First-principles data

At the r²SCAN level, Zr substituting for Al at the (211) twin boundary in θ-CuAl2 (substituting on the most compressed Al site, one solute atom per 0.74 nm²) (remark: not checked against measurements) shows a segregation energy from substitutional solution in the CuAl2 bulk (negative when the solute is bound) of 0.57 eV.